First-principles data

rev-vdW-DF2//r2SCAN+rVV10 predicts that the reaction [C4H9O3P]H* + HfCl4 → [C4H9O3P]HfCl3* + HCl at a full inhibitor layer of butylphosphonic acid (bound by BuPO3H2 → PC4H10O3* + H*; 3.8 per nm²) on clean (001) surface of C54-TiSi2 (slab cell with a surface area of 1.57 nm²) (remark: not checked against measurements; a chelated product may be lower; the slab has a lower form) has an energy change of reaction from isolated reactants to adsorbed products of -0.56 eV and an E(separated products) − E(separated reactants) of -0.71 eV. ωB97M-V//ωB97X-D3(BJ) gives the gas-phase DI channel e⁻ + GeF2Cl2 → 2e⁻ + GeF2Cl⁺ + Cl (remark: not checked against measurements) a thermodynamic energy threshold E_thr at 0 K of 13.31 eV. ωB97X-D3(BJ) gives gaseous Ge(OH)3⁺ (singlet, cation of: trihydroxogermanium) a zero point energy (ZPE) of 1.151 eV, a smallest harmonic wavenumber of 215 1/cm and a highest harmonic frequency ω_max of 3800 1/cm. RPBE//rev-vdW-DF2 gives hydrogen transfer from Si2H6* to the Sc/Si-terminated ScSi(010) surface (c < a < b axis convention) to give SiH3SiH2* and H* an intrinsic activation energy of the surface step, from the adsorbed reactant of 0.26 eV and a transition-state level on the energy profile, with the gas-phase reactant as zero of -0.70 eV.